DFT results

1. diamond cubic silicon [No. 227], vacancy–zinc complex (V_Si–Zn_Si), charge -1, spin 1/2, about Cs symmetry, nucleus: Si with 3 Si at 2.36 to 2.39 Å and 1 Zn at 2.78 Å, with the most spin: r²SCAN on HSE06 geometries (remark: the isotropic part lacks core polarization) isotropic hyperfine interaction with the ²⁹Si nucleus -264 MHz, ²⁹Si anisotropic HFCC A_aniso (A∥ = A_iso + 2A_aniso) -20.9 MHz